a-InGaZnO<sub>4</sub> cooled at a rate of 3 × 10¹² K/s, Ga atom (with a share of the trapped electrons; neighbours O at 1.86, 1.89 and 1.92 Å; nearest metal Zn at 2.69 Å; 1.62 Å from the defect) at an O vacancy (charge 0; the missing O was bonded to 1 Ga and 3 Zn; nearest metals Ga at 1.6 Å, Zn at 1.8 Å, Zn at 1.8 Å, Zn at 3.1 Å and Ga at 3.4 Å)
functional: HSE06 ΔSCF on r2SCAN geometries
remark: not checked against measurements; a learned potential made the glass
Ga 2p XPS binding energy shift vs. the mean over Ga atoms in the defect-free film: -0.52 eV

wz-AlN with Sc on 50% of all cation sites, ordered into alternate cation layers along c, Al<sub>24</sub>Sc<sub>24</sub>N<sub>48</sub> supercell, zero stress, monodomain
functional: HSE06
remark: functionals disagree widely
piezoelectric charge coefficient (d33): 20.3 pm/V
effective d33,f of a film clamped by its substrate, along c: 9.71 pm/V

Al(C<sub>2</sub>H<sub>5</sub>)<sub>3</sub> + IrCl(CO)<sub>3</sub> → Al(C<sub>2</sub>H<sub>5</sub>)<sub>3</sub>Cl + Ir(CO)<sub>3</sub> reaction with all species adsorbed on Al/Ir-terminated IrAl(110)
functional: optB88-vdW//rev-vdW-DF2
remark: the same calculation in rev-vdW-DF2 missed its lab check; a bond is so stretched that an adsorbate may be little more than its pieces; the barrier may be far too high, as the path may not begin at the reactant's lowest pose; no saddle was found on the path
forward barrier on the proposed reaction coordinate, measured from the reactants adsorbed apart from each other: 0.53 eV

amorphous HfO<sub>2</sub> surface bearing 6.7 OH groups per nm², reaction O-[C5H13O2Si]* + Hf(OtBu)4 → O-Hf(OtBu)3* + [C5H13O2Si]OtBu* (Hf(OtBu)4 = tetrakis(tert-butoxo)hafnium) at a full inhibitor layer of trimethoxy(propyl)silane (bound by Si(nPr)(OMe)3 + H* → SiC5H13O2* + CH4O; 2.5 per nm²), 1.19 nm² supercell, gas pressure 10 Pa
functional: transition-state theory on ωB97M-V//r2SCAN+rVV10
remark: not checked against measurements; a higher saddle may lie on the way; an unconfirmed saddle; crowded by its periodic images; one patch of a glass that a learned potential made; other bonds change too; the product can fall back, so it assumes a further step that takes 1 s; with estimated vibrations
log10 of net reaction events per site per second at 150 °C, disregarding competing reactions: -29.2
log10 of net reaction events per site per second at 250 °C, disregarding competing reactions: -26.4
log10 of net reaction events per site per second at 350 °C, disregarding competing reactions: -25.6

θ-copper dialuminide, tantalum replacing copper (TaCu)
functional: r2SCAN
remark: not checked against measurements
trace of the relaxation volume tensor: 15.0 Å^3
formation energy sensitivity to equibiaxial tensile strain in the (001) plane, ∂E<sub>form</sub>/∂ε: -120 meV/%
strain coefficient of the formation energy for uniaxial stress along [100], tension positive: -38 meV/%

bare Cu(111) surface, NH3 adsorbed on a full inhibitor layer of acetylacetone (enol) (bound by Hacac → C5H7O2* + ½ H2; 2.7 per nm²), cell footprint 1.48 nm²
functional: transition-state theory on optB88-vdW//r2SCAN+rVV10
remark: r2SCAN+rVV10 missed its lab check on layers' densities and losses; includes a rearrangement of the surface
activation energy for molecular desorption from the Arrhenius equation at 250 °C: 0.47 eV
log10(k<sub>des</sub>/s⁻¹) for molecular desorption at 150 °C: 11.1
log10(k<sub>des</sub>/s⁻¹) for molecular desorption at 250 °C: 12.2
log10(k<sub>des</sub>/s⁻¹) for molecular desorption at 350 °C: 12.9

pair of neutral Cl and Cd atoms in vacuum, lowest-energy electronic solution found, head-on encounter, energy as E<sub>CM</sub>
functional: scalar-relativistic r2SCAN
remark: not checked against measurements
closest-approach distance at 1 eV: 1.829 Å
closest-approach distance at 3 eV: 1.736 Å
closest-approach distance at 10 eV: 1.557 Å
closest-approach distance at 30 eV: 1.327 Å
closest-approach distance at 100 eV: 1.041 Å
closest-approach distance at 300 eV: 0.806 Å

Al-terminated fluorite AuAl2(111) with a flat, clean surface, cut with its top layer 0.87 Å above the next (Au) layer, primitive surface cell
functional: r2SCAN
Δd<sub>12</sub>: -22.6 %

interstitial O in amorphous In-Ga-Zn oxide (In:Ga:Zn = 1:3:6), at a site where it rests at charge 0 as a peroxide ion, with O bonded to Ga at 1.92 Å, Zn at 2.02 Å, and O bonded to Zn at 2.05 Å, Zn at 2.06 Å, In at 2.65 Å
functional: HSE06
remark: a learned potential made the glass; not checked against measurements, and a related check on crystals missed; a single hole may be bound too weakly; one site in one model
effective electron correlation energy (U): -0.83 eV

AlN(10-10), with one OH on each top Al and one H on each top N, after adsorbing 2.2 HCl per nm², reaction HCl(g) → HCl(surface, split or whole), simulation cell with a 0.93 nm² cross-section parallel to the surface
functional: RPBE//r2SCAN+rVV10
remark: not checked against measurements; a rebuilt layer, which a real surface needn't reach; the starting surface has a lower form
coverage-averaged reaction energy, 0 → this coverage: -0.68 eV
incremental reaction energy, averaged from 1.1 per nm² up to this coverage: -1.11 eV

clean p(2×2)-reconstructed Si(100) surface with asymmetric dimers, band of the symmetric Si-C stretch of CH3 bonded to Si (one mode per cell) at the reacting site after the step SiMe3Cl → SiMe3* + Cl*, cell covering 1.2 square nanometres
functional: rev-vdW-DF2
remark: not checked against measurements; the product may have lower forms
absolute IR intensity A per cell (E-field perpendicular to the surface): 3.2 km/mol

amorphous In-Zn-O with In:Zn = 2:1, O atom (bonded to 3 In and 1 Zn; 3.59 Å from the defect) at an O vacancy holding one H (charge +1; as H on metal; the missing O was bonded to 3 In and 1 Zn; nearest metals Zn at 2.2 Å, In at 2.2 Å, In at 2.3 Å, In at 2.3 Å and Zn at 3.4 Å)
functional: r2SCAN
remark: not checked against measurements; a learned potential made the glass; without the cell's charged background, about 0.2 eV higher per unit of positive charge; with the core hole its sign may differ
ΔE<sub>B</sub>(O 1s, initial state) with respect to the pristine-film O average: 0.22 eV
initial-state oxygen 1s core-electron binding energy minus that of the same atom without the defect: 0.14 eV

gaseous SnHF2, name: difluorohydridotin
functional: ωB97M-V without VV10//ωB97X-D3(BJ)
remark: not checked against measurements
mean static electronic polarizability volume α′: 5.84 Å^3

HfOF<sub>2</sub> in the amorphous phase, reaction Hf* + 4 F* + 2 SiBr4(g) → Hf vacancy + HfF2Br2(g) + 2 SiFBr3(g) at a top Hf atom (originally bonded to 6 F), simulation cell with a 1.39 nm² cross-section parallel to the surface
functional: RPBE//r2SCAN+rVV10
remark: r2SCAN+rVV10 missed its lab check on which materials etch; one site of one small amorphous model
net reaction energy per atom removed: 0.29 eV

gamma titanium aluminide, r2SCAN-relaxed structure
functional: r2SCAN + Boltzmann transport with a constant relaxation time
remark: this method missed its lab check on Hall coefficients for a constant mean free path; a component's sign depends on the scattering that is assumed
ordinary low-field Hall coefficient R<sub>H</sub> for B ∥ a at 295 K (negative for electrons): -1.18 ×10⁻¹⁰ m³/C
low-field ordinary Hall coefficient R<sub>H</sub> at 295 K for B ∥ c: -0.509 ×10⁻¹⁰ m³/C
direction-averaged initial slope dρ_H/dB of the ordinary Hall resistivity at 295 K (negative if electron-like): -0.954 ×10⁻¹⁰ m³/C

amorphous 1:1:4 indium-gallium-zinc oxide, Zn atom (bonded to 4 O at 1.92 to 2.03 Å), quenched sample no. 2, free of defects
functional: r2SCAN with semicore states
remark: such values missed their lab check; a learned potential made the glass
⁶⁷Zn quadrupolar coupling constant C_Q: -21.3 MHz

wurtzite GaN with Zn on 16.7% of the cation sites and Ti on 16.7% of the cation sites, stress-free, one quasi-random Ga32Zn8Ti8N48 cell
functional: r2SCAN
remark: the same calculation in r2SCAN+rVV10 missed its lab check
electronic dielectric constant in the basal plane: 6.15
ε<sub>zz</sub>^∞ (z ∥ c): 6.39

supported Ti_6 cluster on bare TiC(100), most stable three-dimensional or standing geometry
functional: r2SCAN+rVV10
shortest Ti-Ti distance in the cluster: 2.50 Å
closest contact with a surface C atom: 2.05 Å
cluster charge by Bader (QTAIM) partitioning: 2.94 e
net spin magnetisation of the cluster by Hirshfeld partitioning: 1.2 μB
cluster adhesion energy referenced to the unrelaxed gas-phase cluster in its supported shape (positive means bound): 13.13 eV

zinc-blende SiGe (F-43m), vacancy of Ge next to a vacancy of Si, an ordered alloy, charge -3, spin 1/2, about C1 symmetry, nucleus: Ge with 3 Si at 2.42 to 2.45 Å, 3.41 Å from the atom with the most spin
functional: HSE06
remark: sensitive to the k-mesh; the isotropic part lacks core polarization
⁷³Ge principal hyperfine coupling constant of smallest magnitude: -107 MHz
intermediate-magnitude principal value of the ⁷³Ge hyperfine tensor: -108 MHz
⁷³Ge principal hyperfine coupling constant (largest in magnitude): -122 MHz

CH on the N/Ti-terminated (100) surface of TiN
functional: rev-vdW-DF2
q<sub>Bader</sub>(ads): -0.28 e
adsorbate-induced work function change, one adsorbate per 1.07 nm²: 0.20 eV
wavenumber of the stiffest harmonic adsorbate mode: 2890 cm-1

(100) face of MgO with no preadsorbed species, etch step PF3(g) → F (on 2 Mg) + PF2 (on 2 Mg and 1 O) (PF3 breaking its P-F bond), computational cell spanning 1.41 nm² in the surface plane
functional: r2SCAN+rVV10
remark: not checked against measurements; the product is barely a minimum
product energy minus the sum of the isolated reactant energies: -0.31 eV

Gd dopant on the Hf site at the 180° (110) domain wall in orthorhombic Pca2_1 Hf<sub>0.5</sub>Zr<sub>0.5</sub>O<sub>2</sub>, with the tetragonal pattern reversed and the polar layers in register, cations ordered in planes that alternate along c, charge -1, defect at (0.5, 0.5, 0) of the non-polar parent's cell, one defect per 74 Å² of wall
functional: HSE06 on r2SCAN+rVV10 geometries
remark: not checked against measurements; uncorrected for its images' field, which can attract the wall
binding energy of the defect to the domain wall, positive for attraction: 0.149 eV
absolute energy difference between the two domains: 0.001 eV

amorphous 1:2:1 indium-gallium-zinc oxide, O atom (of a hydroxyl; neighbours Zn at 1.94 Å (which has 4 O), Ga at 1.96 Å (5 O), Zn at 2.23 Å (5 O); H at 0.978 Å; 0.98 Å from the defect) at interstitial H (charge +1; as a hydroxyl; nearest metals Ga at 2.3 Å, Zn at 2.4 Å, Ga at 2.5 Å, Zn at 2.7 Å and Ga at 2.9 Å)
functional: HSE06 ΔSCF on r2SCAN geometries
remark: a learned potential made the glass; without the cell's charged background, about 0.2 eV higher per unit of positive charge
O 1s XPS binding energy shift vs. the mean over O atoms in the defect-free film: 1.95 eV

amorphous Si3N4 with 4.3 NH2 and 4.3 NH per nm², carrying the product of Mo(C6H6)2 → Mo(C6H6)* + C6H6, reaction Mo(C6H6)* + H2 → MoH(C6H6)* + H* (with that H on an atom that held the fragment, with further changes of bonds), cell footprint 1.16 nm²
functional: optB88-vdW//r2SCAN+rVV10
remark: not checked against measurements; a lower path may exist; includes a rearrangement of the surface; its edge-sharing tetrahedra may be unusually reactive; one patch of a glass that a learned potential made; the adsorbed molecule has a nearly broken bond; the precursor's own reaction is doubtful; the slab has a lower form
transition-state energy relative to the adsorbed state: 1.35 eV

HfCl<sub>4</sub> + clean bixbyite In<sub>2</sub>O<sub>3</sub>(111) system, coverage 0.56 per nm², reacted: split into HfCl3 (on In and O) and Cl (on In), 1 Hf-Cl bond opened
functional: r2SCAN+rVV10
remark: not checked against measurements; other products may be lower
adsorption energy of the reacted state relative to the gas-phase molecule (negative if exothermic): -3.62 eV

electron-impact ion-pair formation from gas-phase SiOI<sub>2</sub> giving SiOI⁺ and I⁻
functional: ωB97M-V//ωB97X-D3(BJ)
remark: not checked against measurements
thermochemical threshold at 0 K: 8.40 eV

Si–C cleavage reaction of Si(OH)F<sub>2</sub>-CH<sub>2</sub>SiH<sub>3</sub> (a cluster modeling SiC or SiCO) with HF in water, 1 M etchant, 3 more waters treated explicitly, associative channel, distinct from the lowest-lying path found
functional: LC-ωPBE-D3(BJ)/SMD//B3LYP-D4
remark: this method missed its lab check
Gibbs energy of activation at 25 °C taken as the largest increase from the reactants or any preceding minimum: 148.5 kJ/mol

asymmetric 25° grain boundary in hexagonal close-packed ruthenium with boundary planes (-2 2 0 5)/(-1 1 0 1)
functional: RPBE
remark: not checked against measurements
grain boundary energy (γ<sub>gb</sub>): 1.36 J/m2

t-Hf<sub>0.5</sub>Zr<sub>0.5</sub>O<sub>2</sub> (112) slab in vacuum (P42/nmc, 8 cation layers), indexed with a = 3.6 Å, b = 3.6 Å, c = 5.2 Å, alternating Hf/Zr layers, coverage of 2 H<sub>2</sub>O per 37 Å² surface cell on each side
functional: r2SCAN on r2SCAN+rVV10 geometries
remark: not checked against measurements; it may have no barrier to the lower form; only metastable
E − E<sub>ref</sub> (ref.: bulk monoclinic P21/c with isolated H<sub>2</sub>O at 0 K): 171.5 meV per cation

oxygen vacancy near the a-HfO<sub>2</sub>/a-In<sub>2</sub>O<sub>3</sub> interface, interface 1, depth 2.4 Å into a-In<sub>2</sub>O<sub>3</sub>, 4 indium neighbors
functional: HSE06
remark: one site in one model; shallow levels aren't counted; a lower structure may be missing
stable charge q between the valence and conduction band edges of a-In<sub>2</sub>O<sub>3</sub>: 2 e

aqueous cleavage of the Si-N bond of Si(NH2)3-NHSiH3 (a cluster model of silicon nitride) by HO2⁻ (keeping its O-O bond), 3 additional explicit water molecules, 1 M etchant, associative mechanism
functional: ωB97M-V/SMD//B3LYP-D4
remark: this method missed its lab check; in ωB97M-V/SMD it lies below a neighboring minimum, so is no barrier from that side
Gibbs energy of the third activated complex (breaking of the Si-N bond and transfer of H) minus that of the separated reactants at 25 °C: 45.0 kJ/mol

gas-phase reaction ZrCl3(OSiH3) → ZrCl3 + OSiH3
functional: CCSD(T)//PBE0-D3(BJ)
remark: not checked against measurements
bond dissociation enthalpy (BDE) at 298 K: 558.6 kJ/mol